Simulation summary

We ran DFT-PBEsol on HgLa (space group Pm-3m, No. 221) (in the unit cell of LaZn) and found that its density of states within about 0.2 eV of the Fermi level is 1.171 states/eV per atom and its mean Fermi velocity is 4.366 10⁵ m/s.
When SnAuMgCd (space group F-43m, No. 216) is calculated with DFT-PBEsol, the density of states within about 0.2 eV of the Fermi level is 0.470 states/eV per atom and the mean Fermi velocity is 10.23 10⁵ m/s.
When GaAuO2 (space group P4mm, No. 99) is calculated with DFT-r2SCAN (remark: doubtful), the density of states within about 0.2 eV of the Fermi level is 0.269 states/eV per atom.
When TlAuAsCl (space group P3m1, No. 156) (4 GPa) is calculated with optB88-vdW, the density of states within about 0.2 eV of the Fermi level is 0.685 states/eV per atom.
We ran DFT-PBEsol on V2Zr2HfN5 (space group R-3m, No. 166) and found that its density of states within about 0.2 eV of the Fermi level is 0.502 states/eV per atom.
We ran DFT-PBE on AlGaNP (space group Pmm2, No. 25) (remark: doubtful) and found that its density of states within about 0.2 eV of the Fermi level is 0.039 states/eV per atom.
We ran revPBE on B2 ZrCu and found that its density of states within about 0.2 eV of the Fermi level is 1.233 states/eV per atom, its mean Fermi velocity is 3.018 10⁵ m/s and its spin polarisation near the Fermi level is -9.87 %.
When MnCoPdNi (space group Pmmm) (-2% biaxial strain in the (100) plane) is calculated with DFT (LDA), the density of states within about 0.2 eV of the Fermi level is 1.462 states/eV per atom, the mean Fermi velocity is 2.154 10⁵ m/s, the spin polarisation near the Fermi level is -8.41 % and the largest spin moment on one atom is 3.030 μB.
When PbTi2HfO6 (space group P4/mmm) is calculated with r²SCAN+rVV10, the density of states within about 0.2 eV of the Fermi level is 0.441 states/eV per atom, the spin polarisation near the Fermi level is 66.12 % and the largest spin moment on one atom is 0.547 μB.
When CdCaLi4Si2 (space group R-3m, No. 166) is calculated with PBE+rVV10L, the density of states within about 0.2 eV of the Fermi level is 0.202 states/eV per atom.
We ran DFT-PBE on SnGaFe6 (space group P4/mmm, No. 123) (10 GPa) and found that its density of states within about 0.2 eV of the Fermi level is 0.519 states/eV per atom, its spin polarisation near the Fermi level is -61.93 % and its largest spin moment on one atom is 2.314 μB.
We ran DFT-PBEsol on fluorite-type CoSi2 (space group Fm-3m) (-4.5% biaxial strain in the (001) plane) and found that its density of states within about 0.2 eV of the Fermi level is 0.349 states/eV per atom, its mean Fermi velocity is 6.960 10⁵ m/s, its energy relative to the unstrained cell is 38.35 meV/atom and its mean in-plane stress, positive in tension is -10.54 GPa.
When GeSi7 (space group R3, No. 146) (ε_biax = +2.4% in the (0001) plane) is calculated with DFT-PBEsol, the density of states within about 0.2 eV of the Fermi level is 0.125 states/eV per atom, the energy relative to the unstrained cell is 11.84 meV/atom and the mean in-plane stress, positive in tension is 4.108 GPa.
We ran r²SCAN+rVV10 on TiPbS3 (space group Pm-3m, No. 221) (6 GPa) and found that its density of states within about 0.2 eV of the Fermi level is 0.227 states/eV per atom.
When copper gallium sulfide (space group P3m1, No. 156) (ε_biax = -2% in the (0001) plane) is calculated with PBE+D3 (remark: doubtful), the density of states within about 0.2 eV of the Fermi level is 0.096 states/eV per atom.
When RhCoRu (space group I4mm, No. 107) (in the unit cell of RuCoNi) is calculated with DFT-PBE, the density of states within about 0.2 eV of the Fermi level is 1.162 states/eV per atom, the mean Fermi velocity is 4.058 10⁵ m/s, the spin polarisation near the Fermi level is 4.87 % and the largest spin moment on one atom is 0.234 μB.
We ran DFT-r2SCAN on silicon (space group I4/mmm, No. 139) (initial structure: I4/mmm) and found that its density of states within about 0.2 eV of the Fermi level is 0.366 states/eV per atom, its mean Fermi velocity is 18.56 10⁵ m/s and its energy relative to the diamond structure is 674.2 meV/atom.
We ran DFT-PBE on Mo2CuCo (space group P4/mmm, No. 123) (in the unit cell of CoCuAl2) and found that its density of states within about 0.2 eV of the Fermi level is 1.393 states/eV per atom, its mean Fermi velocity is 2.726 10⁵ m/s and its largest spin moment on one atom is 0.001 μB.
We ran PBE+D3(BJ) on Ru3Rh (space group Pm-3m) and found that its density of states within about 0.2 eV of the Fermi level is 0.967 states/eV per atom and its mean Fermi velocity is 6.200 10⁵ m/s.
When AuPt (space group P-6m2, No. 187) (under uniaxial strain of +1% in the [0001] direction, other dimensions fixed) is calculated with MS2, the density of states within about 0.2 eV of the Fermi level is 0.502 states/eV per atom, the mean Fermi velocity is 7.396 10⁵ m/s, the energy relative to the unstrained cell is 1.552 meV/atom and the uniaxial stress, positive in tension is 2.993 GPa.
When Ge8SiC (space group Imm2) (+2.25% shear strain between [100] and [010]) is calculated with r²SCAN+rVV10, the density of states within about 0.2 eV of the Fermi level is 0.053 states/eV per atom, the energy relative to the unstrained cell is 1.455 meV/atom and the shear stress is 1.033 GPa.
We ran DFT-r2SCAN on Cu2AgSb (space group R-3m, No. 166) (4.5 GPa) and found that its density of states within about 0.2 eV of the Fermi level is 0.290 states/eV per atom.
When SiHfS4 (space group Cmmm, No. 65) is calculated with DFT (LDA), the density of states within about 0.2 eV of the Fermi level is 0.136 states/eV per atom.
We ran DFT-PBEsol on SnSi4 (space group C2/m, No. 12) (in the unit cell of GeSi4) and found that its density of states within about 0.2 eV of the Fermi level is 0.103 states/eV per atom.
When a 2D form of WVZr2Se8 (+2.4% in-plane biaxial strain) is calculated with DFT-PBEsol (remark: not the ground state), the density of states within about 0.2 eV of the Fermi level is 0.616 states/eV per atom, the spin polarisation near the Fermi level is 36.70 %, the largest spin moment on one atom is 1.295 μB, the energy relative to the unstrained cell is 9.712 meV/atom and the mean in-plane stress, positive in tension is 1.697 N/m.
When ε-iron is calculated with RPBE, the density of states within about 0.2 eV of the Fermi level is 1.325 states/eV per atom and the mean Fermi velocity is 3.446 10⁵ m/s.
When Ge4SiC3 (space group P3m1, No. 156) (1.5 GPa) is calculated with DFT-r2SCAN, the density of states within about 0.2 eV of the Fermi level is 0.316 states/eV per atom.
When Ta5Al2C3 (space group R-3m) (at 16 GPa) is calculated with DFT-r2SCAN, the density of states within about 0.2 eV of the Fermi level is 0.142 states/eV per atom.
We ran revPBE on Ni3Pd (space group P4/mmm, No. 123) and found that its density of states within about 0.2 eV of the Fermi level is 1.739 states/eV per atom, its spin polarisation near the Fermi level is -79.46 % and its largest spin moment on one atom is 0.758 μB.
We ran AM05 on Zn2Mn6BN (space group P4/mmm, No. 123) and found that its density of states within about 0.2 eV of the Fermi level is 0.681 states/eV per atom, its spin polarisation near the Fermi level is -33.72 % and its largest spin moment on one atom is 2.491 μB.
When AlAgGe (space group F-43m, No. 216) is calculated with DFT-PBEsol, the density of states within about 0.2 eV of the Fermi level is 0.237 states/eV per atom, the mean Fermi velocity is 8.430 10⁵ m/s, the elastic constant C11 is 82.59 GPa, the elastic constant C12 is 76.34 GPa and the elastic constant C44 is -3.18 GPa.
We ran DFT-r2SCAN on SnAg (space group P-6m2, No. 187) and found that its density of states within about 0.2 eV of the Fermi level is 0.333 states/eV per atom and its mean Fermi velocity is 12.81 10⁵ m/s.